First-principles data

| formula | space group | case | method | remark | result |
|---|---|---|---|---|---|
| Mg4CdS5 | I-4m2 | (100) surface, 4.0 Å film | r2SCAN+rVV10 | - | conduction band minimum below the vacuum level 3.11 eV |
| YVS6 | Pm | sheet, 1L | rev-vdW-DF2 | - | mean NN distance 2.291 Å; separation of the outermost nuclei along the surface normal 6.325 Å; cell parameter a 3.397 Å; length of lattice vector b 5.101 Å |
| Ta2VN3 | P3 | neutral vacancy on the Ta sublattice (v_Ta) (site 4 of 4), calculated in a cell of 36 atoms | DFT (PBE) | - | average outward breathing displacement of the defect's nearest neighbours 0.059 Å; largest atomic shift in the host crystal 0.177 Å |
| ordered Sn0.4Ge0.6 | C2/m | - | DFT (PBEsol) | doubtful: it includes the strain energy of another functional's geometry | formation energy 0.04 eV atom⁻¹ |